1. ThNiIn [P$\bar{6}$2m]: r2SCAN cell length a 7.321 Å, unit-cell edge length c 4.154 Å; vs experiment: a = 7.367 Å (Fe2P type, along a)
2. C14 Be$_2$V, (10$\bar{1}$0) face, 7.5 Å film: PBE E$_{vac}$ − E$_F$ 3.87 eV
3. Be$_3$HgS$_2$Se$_2$ [R3m], (11$\bar{2}$0) face, 7.3 Å film: PBEsol E$_{vac}$ − E$_{CBM}$ 3.84 eV
4. Ta$_2$TiGe$_2$Si$_4$ [C222]: optB88-vdW volume per atom 15.4 Å³ per atom
5. HfMo$_2$TiO$_8$ [P2/m]: PBE total magnetic moment per atom 0.33 μB/atom
6. 1T-NbS2 [P-3m1], P substituting for S, under +1% of biaxial strain in the (0001) plane, 1 in 18: LDA DOS within ~0.4 eV of E$_F$ 0.518 states/eV per atom
7. rock-salt TiC [Fm-3m]: PBEsol DOS within ~0.2 eV of E$_F$ 0.150 states/eV per atom, mean magnitude of the group velocity on the Fermi surface 5.630 10⁵ m/s
8. ordered Hf$_{0.5}$Zr$_{0.5}$H$_2$ [Imma], neutral point defect O$_{i}$, 24-atom cell: LDA DOS within ~0.4 eV of E$_F$ 0.253 states/eV per atom
9. GaAlPSb [R3m], (11-20) surface, 4.1 Å film: PBE (remark: doubtful: it includes the strain energy of another functional's geometry) surface energy σ 0.43 J m⁻²
10. VIr$_3$ [I4/mmm], point defect Ag$_{Ir}$ (site 2 of 2), 1 in 24: r2SCAN DOS within ~0.4 eV of E$_F$ 0.707 states/eV per atom
11. hexagonal Na3Bi [P63/mmc], (10-10) surface, 4.7 Å film: PBEsol average nearest-neighbour interatomic distance 2.911 Å, separation of the film's two opposite outermost atomic planes 3.115 Å, minimum interatomic distance 2.839 Å
12. SnGeSeTe [R3m], (11$\bar{2}$0) face, 19.1 Å film: PBE E$_{vac}$ − E$_{VBM}$ 4.64 eV
13. CsC$_8$ [P6/mmm]: PET-OMat-S (machine-learned potential) formation enthalpy -0.17 eV per atom; vs experiment: CsC8 (phase not stated): formation enthalpy -20.2 kcal/mol (298 K)
14. hexagonal CdS, (11$\bar{2}$0) face, 6.2 Å film: LAK E$_{vac}$ − E$_{CBM}$ 3.86 eV; vs experiment: CdS (P63mc): electron affinity 4.5 eV (n-type)
15. Ba$_3$N [P6$_3$/mcm], point defect La$_{Ba}$, 1 in 18: PBEsol energy of substitution -0.38 eV
16. TaW$_3$ [Cmmm]: PET-OMat-S (machine-learned potential) K$_0$ 267 GPa
17. Ge3SSeTe [Cm]: PBE volume per atom 24.8 Å³ per atom
18. TiSi, (010) film, about 13 Å thick: PBE E$_{vac}$ − E$_F$ 3.57 eV
19. Cd$_4$I$_3$Br$_3$Cl$_2$, freestanding sheet: PBE+D3 (remark: doubtful) E$_{vac}$ − E$_{VBM}$ 6.44 eV
20. Li$_2$CuGe [F$\bar{4}$3m]: rSCAN DOS within ~0.2 eV of E$_F$ 0.257 states/eV per atom, mean magnitude of the group velocity on the Fermi surface 9.466 10⁵ m/s
21. In$_2$GaAlSb$_4$ [P3m1], point defect Pb$_{In}$ (site 1 of 2), under -2.4% of biaxial strain in the (0001) plane (on the ordered crystal's own axes), 1 in 8: r2SCAN energy of substitution 1.17 eV
22. MgHfTa$_2$O$_8$ [C2], neutral point defect Hf$_{i}$, 24-atom cell, from the pure elements: SevenNet-0 (machine-learned potential) energy of formation 3.07 eV
23. 3R-CaSi2 [R-3m], (11-20) surface, 7.6 Å film: WC E$_{vac}$ − E$_F$ 3.54 eV
24. AgPb [Pm-3m], neutral C interstitial, 32-atom cell, Ag-rich: PBE energy of formation 3.98 eV